First-principles data

crystal, space group, case, functional, remark, isotropic part of the ²⁵Mg hyperfine tensor [MHz], axial component b of the ²⁵Mg hyperfine tensor (A∥ = A_iso + 2b) [MHz]
HfZrO4, Pc, "F on O's site next to Mg on Hf's site, polar orthorhombic phase, Hf and Zr in alternate (001) planes, charge 0, spin 1/2, on the O site with 1 Hf and 2 Zr at a mean 2.11 Å, about C1 symmetry, nucleus: Mg with 6 O at 2.09 to 2.34 Å and 1 F at 2.28 Å, part of the defect, 2.1 Å from the atom with the most spin", r2SCAN on HSE06 geometries, this charge is never the stable one; the isotropic part lacks core polarization, 2.85, -0.17
MgO, Fm-3m, "Ga on Mg's site next to interstitial H, charge +1, spin 1/2, about C4v symmetry, nucleus: Mg with 6 O at 2.08 to 2.12 Å, 4.46 Å from the atom with the most spin, mean of 4 alike", r2SCAN on HSE06 geometries, this charge is never the stable one; the isotropic part lacks core polarization, -3.48, -0.30
wurtzite AlN, P63mc, "B on Al's site next to Mg on Al's site, charge 0, spin 1/2, about Cs symmetry, nucleus: Mg with 4 N at 2.02 to 2.12 Å, part of the defect, 3.08 Å from the atom with the most spin", HSE06 hybrid DFT, the isotropic part lacks core polarization, 0.00, -0.11
cubic boron nitride, -, "Mg–Si defect pair (Mg(B)–Si(B)), charge +1, spin 1/2, about Cs symmetry, nucleus: Mg with 4 N at 1.82 to 1.85 Å, part of the defect, 1.84 Å from the atom with the most spin", DD-PBE0 on HSE06 geometries, the isotropic part lacks core polarization, 4.36, -4.02
4H-silicon carbide, -, "C–Mg defect pair (C(Si)–Mg(Si)), 4H polytype, charge -1, spin 1/2, on the quasi-cubic site of Si and the quasi-cubic site of Si, about C1 symmetry, nucleus: Mg with 4 C at 2.07 to 2.26 Å, part of the defect, 2.26 Å from the atom with the most spin", HSE06 hybrid DFT, the isotropic part lacks core polarization, 4.06, -3.13
monoclinic IGZO, P2/m, "Li–Mg defect pair (Li(Zn)–Mg(Zn)), Ga and Zn ordered in rows, charge +1, spin 1, about Cs symmetry, nucleus: Mg with 5 O at 1.97 to 2.17 Å, part of the defect, 4.11 Å from the atom with the most spin", r2SCAN on HSE06 geometries, the isotropic part lacks core polarization, 0.12, -0.05
cubic indium oxide, -, "Mg–Zr defect pair (Mg(In)–Zr(In)), charge +1, spin 1/2, on the In site with 6 O at a mean 2.18 Å and the In site with 6 O at a mean 2.19 Å, about C1 symmetry, nucleus: Mg with 6 O at 2.12 to 2.20 Å, part of the defect, 2.19 Å from the atom with the most spin", PBEsol on HSE06 geometries, the isotropic part lacks core polarization, 1.77, -0.15
cubic carbon, Fd-3m, "Mg–C defect pair (Mg(C)–C(i)), charge -1, spin 1/2, about Cs symmetry, nucleus: Mg with 11 C at 1.88 to 2.58 Å, part of the defect, 3.57 Å from the atom with the most spin", HSE06 hybrid DFT, the isotropic part lacks core polarization, -0.15, 0.07